DFT results

According to PET-OMat-S (machine-learned potential), Mg3NbIr4 (Cmmm) has an energy relative to the P4/mmm order of 6.224 meV/atom.